Simulation summary

harmonic transition-state theory on RPBE//rev-vdW-DF2 predicts that the dissociation of adsorbed Cp into adsorbed cyclo[CCHCHCHCH] and an adsorbed H atom on Ru(101̄1) has a base-10 logarithm of the forward reaction rate constant in s⁻¹ at 200 °C of 7.2, a base-10 logarithm of the forward reaction rate constant in s⁻¹ at 300 °C of 8.3, a base-10 logarithm of the forward reaction rate constant in s⁻¹ at 400 °C of 9.0 and a log10 of the reverse reaction rate per site in s⁻¹ at unit coverages and 300 °C of 7.7.

harmonic transition-state theory on optB88-vdW//rev-vdW-DF2 predicts that the loss of one H atom from adsorbed CH₂C(O)CHC(CH₂)O to the Rh(111) surface, leaving CH₂C(O)CHC(CH)O* and H* (remark: the same calculation in rev-vdW-DF2 missed its lab check on barriers) has a base-10 logarithm of the forward reaction rate constant in s⁻¹ at 200 °C of 2.4, a base-10 logarithm of the forward reaction rate constant in s⁻¹ at 300 °C of 4.4, a base-10 logarithm of the forward reaction rate constant in s⁻¹ at 400 °C of 5.8 and a log10 of the reverse reaction rate per site in s⁻¹ at unit coverages and 300 °C of 7.8.

harmonic transition-state theory on optB88-vdW//rev-vdW-DF2 predicts that the loss of one H atom from adsorbed SiH₃N(CH₃)₂ to the Mo(321) surface, leaving SiH₂N(CH₃)₂* and H* (remark: the same calculation in rev-vdW-DF2 missed its lab check on barriers; it probably has a faster way to split) has a base-10 logarithm of the forward reaction rate constant in s⁻¹ at 200 °C of 13.0, a base-10 logarithm of the forward reaction rate constant in s⁻¹ at 300 °C of 13.1, a base-10 logarithm of the forward reaction rate constant in s⁻¹ at 400 °C of 13.1, a log10 of the reverse reaction rate per site in s⁻¹ at unit coverages and 300 °C of 5.9 and a log10 of the reaction probability per incident gas molecule at 300 °C of 0.0.

harmonic transition-state theory on optB88-vdW//rev-vdW-DF2 gives loss of one F atom from adsorbed SiF₂I₂ to the surface, forming SiFI₂* and F*, on Si-terminated NbSi₂(101̄2) (remark: the same calculation in rev-vdW-DF2 missed its lab check on barriers; a lower path, on which other bonds change too, may exist; DFT didn't follow the whole path) a base-10 logarithm of the forward reaction rate constant in s⁻¹ at 200 °C of 5.4, a base-10 logarithm of the forward reaction rate constant in s⁻¹ at 300 °C of 6.6, a base-10 logarithm of the forward reaction rate constant in s⁻¹ at 400 °C of 7.4, a log10 of the reverse reaction rate per site in s⁻¹ at unit coverages and 300 °C of -0.1 and a log10 of the reaction probability per incident gas molecule at 300 °C of -5.5.

harmonic transition-state theory on r2SCAN+rVV10//rev-vdW-DF2 gives the NH₂* → NH* + H* step on an Ir(111) surface pre-dosed with 5.8 NH per nm² (surface cell area 1.03 nm²) (remark: the same calculation in rev-vdW-DF2 missed its lab check on clean surfaces' barriers) a base-10 logarithm of the forward reaction rate constant in s⁻¹ at 200 °C of 1.4, a base-10 logarithm of the forward reaction rate constant in s⁻¹ at 300 °C of 3.5, a base-10 logarithm of the forward reaction rate constant in s⁻¹ at 400 °C of 5.0 and a log10 of the reverse reaction rate per site in s⁻¹ at unit coverages and 300 °C of 1.7.

harmonic transition-state theory on RPBE//rev-vdW-DF2 gives the reaction CH2N* → HCN* + H* on Co/Si-terminated CoSi(100) a base-10 logarithm of the forward reaction rate constant in s⁻¹ at 200 °C of 6.2, a base-10 logarithm of the forward reaction rate constant in s⁻¹ at 300 °C of 7.5, a base-10 logarithm of the forward reaction rate constant in s⁻¹ at 400 °C of 8.5 and a log10 of the reverse reaction rate per site in s⁻¹ at unit coverages and 300 °C of 9.6.

harmonic transition-state theory on r2SCAN+rVV10//rev-vdW-DF2 predicts that loss of one Cl atom from adsorbed SiHCl to the surface, forming SiH* and Cl*, on Si-terminated Mo₃Si(110) (remark: the same calculation in rev-vdW-DF2 missed its lab check on barriers) has a base-10 logarithm of the forward reaction rate constant in s⁻¹ at 200 °C of 6.7, a base-10 logarithm of the forward reaction rate constant in s⁻¹ at 300 °C of 7.8, a base-10 logarithm of the forward reaction rate constant in s⁻¹ at 400 °C of 8.6 and a log10 of the reverse reaction rate per site in s⁻¹ at unit coverages and 300 °C of 8.4.

harmonic transition-state theory on r2SCAN+rVV10//rev-vdW-DF2 predicts that RhCl(PF₃)₂* + AlCl₃* → Rh(PF₃)₂* + AlCl₄* on RhAl(110) (Al/Rh termination) (remark: the same calculation in rev-vdW-DF2 missed its lab check on barriers; only an estimate, as no saddle converged; further bonds break past the saddle) has a log10 of the forward reaction rate per site in s⁻¹ at unit coverages and 200 °C of 3.9, a log10 of the forward reaction rate per site in s⁻¹ at unit coverages and 300 °C of 5.3, a log10 of the forward reaction rate per site in s⁻¹ at unit coverages and 400 °C of 6.3 and a log10 of the reverse reaction rate per site in s⁻¹ at unit coverages and 300 °C of 1.6.

harmonic transition-state theory on r2SCAN+rVV10//rev-vdW-DF2 predicts that the decomposition of adsorbed SiI₃CH₃ to adsorbed SiI₂CH₃ and adsorbed I on the silicon-terminated (101̄1) face of hexagonal MoSi₂ (remark: the same calculation in rev-vdW-DF2 missed its lab check on barriers; the surface itself rearranges) has a base-10 logarithm of the forward reaction rate constant in s⁻¹ at 200 °C of 9.0, a base-10 logarithm of the forward reaction rate constant in s⁻¹ at 300 °C of 9.6, a base-10 logarithm of the forward reaction rate constant in s⁻¹ at 400 °C of 10.0, a log10 of the reverse reaction rate per site in s⁻¹ at unit coverages and 300 °C of -3.5 and a log10 of the reaction probability per incident gas molecule at 300 °C of -2.0.